Simulation summary

Q: What does DFT-r2SCAN give for vacancy-mediated Ir diffusion in molybdenum (space group No. 229) (substitutional on the Mo site, paired with V_Mo)?
A: The Bader charge of Ir (at the transition state) is -1.44 e, the magnetic moment of Ir (at the transition state) is 0 μB, the relaxation volume (at the transition state) is -7.6 Å³ and the shortest Ir-Mo distance (at the transition state) is 2.66 Å.

Q: What does r2SCAN on r2SCAN+rVV10 geometries give for a surface Ir atom (bonded to 9 Ir, and to C of the adsorbate; 0.1 Å above the adsorbate-free surface's top heavy atom) beside the adsorbed product of the step OMe* → H2C=O* + H* (earlier: OMe is adsorbed alone) on bare Ir(111) slab (adsorbed at an areal density of 0.98/nm²) (remark: the product may have lower forms)?
A: The Bader charge of Ir (ground state) is 0.05 e and the Bader charge of Ir (with the core hole, counting its charge) is -0.12 e.

Task: estimate the DFT-r2SCAN result for vacancy-mediated Ir diffusion in AlOs (space group No. 221) (substitutional on the Al site, paired with V_Al).
Answer: Bader charge of Ir (at the transition state) -0.35 e, magnetic moment of Ir (at the transition state) 0.65 μB, relaxation volume (at the transition state) 4.1 Å³, shortest Ir-Os distance (at the transition state) 2.54 Å and shortest Ir-Al distance (at the transition state) 2.94 Å

Q: What does DFT-r2SCAN give for Ir(i) migration in tantalum (space group No. 136)?
A: The Bader charge of Ir (at the transition state) is -1.99 e, the magnetic moment of Ir (at the transition state) is 0 μB, the relaxation volume (at the transition state) is 22.1 Å³ and the shortest Ir-Ta distance (at the transition state) is 2.44 Å.